r2SCAN+rVV10 run on clean RuAl(110) slab, surface Ru atom (bonded to 6 Al and 4 Ru, and to S of the adsorbate; 0.1 Å above the adsorbate-free surface's top heavy atom) beside reacted BuSH (split into C4H9S (on Ru) and H (on Ru)), coverage 1.00 per nm² (remark: other products may be lower) finished: shortest Ru–Al bond = 2.56 angstrom, longest Ru–Al bond = 2.70 angstrom, minimum bond distance r_min(Ru–Ru) = 2.95 angstrom, maximum bond distance r_max(Ru–Ru) = 3.09 angstrom, r(Ru_surf–S_ads) = 2.30 angstrom